amorphous SiO$_2$ with 4.1×10¹⁴ OH/cm², reaction OH* + CF3COOH → O2CCF3* + H2O (surface group's replacement), 1.45 nm² simulation cell
functional: ωB97M-V//r²SCAN+rVV10 with a CCSD(T) cluster correction
remark: not checked against measurements; one patch of a glass that a learned potential made
pre-reaction adsorption energy, negative when bound: -1.00 eV
net reaction energy including product desorption, from separated reactants to separated products: 0.02 eV
reaction energy to the adsorbed product state, referenced to the separated reactants, before desorption: -0.45 eV
product desorption energy: 0.47 eV

clean Si(001)-2×1, reaction C2H4(g) → C2H4* (addition to dangling bonds; one C atom bonds to each site) at neighbouring atoms of two dimers in one row (bare Si and bare Si), 2.36 nm² cell
functional: RPBE//r²SCAN+rVV10
remark: not checked against measurements
pre-reaction adsorption energy, negative when bound: -0.18 eV